First-principles data

Within DD-r2SCAN, an arsenic-on-gallium substitution (AsGa) in GaP (gallium phosphide) (spin-polarized, total moment 0 μB at charge state +2 and 1 μB at charge state +1) (remark: the same atoms are lower as another defect; such barriers missed their lab check, and real ones can be far lower) is found to have a Marcus capture barrier (electron capture at charge +2) of 1.92 eV, a classical capture barrier from the configuration-coordinate curves (hole capture at charge +1) of 0.33 eV and a Marcus capture barrier (hole capture at charge +1) of 0.26 eV.
A germanium vacancy defect next to interstitial oxygen (Vac_Ge–O_i) in zinc-blende Si0.5Ge0.5 (space group F-43m, No. 216) (ordered compound, not a random alloy, M_tot(q = 0) = 0 μB, M_tot(q = -1) = 1 μB, q = -1 in a local, not global, energy minimum) was studied in DD-r2SCAN (remark: such barriers missed their lab check, and real ones can be far lower), where its Marcus capture barrier (electron capture at charge 0) equals 0.27 eV and its Marcus capture barrier (hole capture at charge -1) equals 0.35 eV.
A scandium-on-hafnium substitution next to an oxygen vacancy defect (ScHf–VO) in ordered Hf0.5Zr0.5O2 (space group Pc, No. 7) (O site, 2 Hf + 1 Zr neighbours at a mean 2.11 Å, net moment 0 μB at charge +1 and 1 μB at charge 0) was studied in r2SCAN meta-GGA (remark: such barriers missed their lab check, and real ones can be far lower), where its Marcus capture barrier (electron capture at charge +1) equals 0.01 eV.
Within HISS, Pd on Cd's site in zinc-blende CdTe (space group F-43m) (net spin 3 μB at charge +1 and 2 μB at charge 0) (remark: such barriers missed their lab check, and real ones can be far lower) is found to have a Marcus capture barrier (electron capture at charge +1) of 2.48 eV, a classical capture barrier from the configuration-coordinate curves (hole capture at charge 0) of 0.01 eV and a Marcus capture barrier (hole capture at charge 0) of 0.01 eV.
A germanium-on-yttrium substitution (GeY) in C-type Y2O3 (6-coordinate Y site, mean Y–O bond length 2.28 Å, spin-only moments 1 μB (charge 0) and 0 μB (charge -1)) was studied in HISS (remark: one charge is never the lowest (negative U); other motions may carry the capture; one vibration describes it poorly; the host also self-traps holes; such barriers missed their lab check, and real ones can be far lower), where its Marcus capture barrier (hole capture at charge -1) equals 0.62 eV.
Within DD-r2SCAN, a chromium-on-magnesium substitution (CrMg) in MgO (magnesium oxide) (spin-polarized, total moment 3 μB at charge state +1 and 4 μB at charge state 0) (remark: such barriers missed their lab check, and real ones can be far lower) is found to have a Marcus capture barrier (electron capture at charge +1) of 0.27 eV and a Marcus capture barrier (hole capture at charge 0) of 1.86 eV.
Within DD-r2SCAN, P on Si's site next to a vacancy of Si in 4H-SiC (space group P63mc) (on the hexagonal site of Si and the quasi-cubic site of Si, net spin 3 μB at charge 0 and 2 μB at charge -1, in a metastable form at charge -1) (remark: the spin is unsure; such barriers missed their lab check, and real ones can be far lower) is found to have a Marcus capture barrier (electron capture at charge 0) of 1.11 eV, a classical capture barrier from the configuration-coordinate curves (hole capture at charge -1) of 2.37 eV and a Marcus capture barrier (hole capture at charge -1) of 2.29 eV.
Within HSE06 hybrid DFT, a gallium-on-aluminum substitution next to interstitial hydrogen (Ga_Al–H_i) in corundum (Al2O3) (spin-polarized, total moment 0 μB at charge state +1 and 1 μB at charge state 0, not the lowest-energy structure but a metastable one at charge state +1) (remark: one charge is never the lowest (negative U); other motions may carry the capture; the carrier changes its orbital on the way; one vibration describes it poorly; from an extrapolated curve; such barriers missed their lab check, and real ones can be far lower) is found to have a Marcus capture barrier (hole capture at charge 0) of 0.18 eV.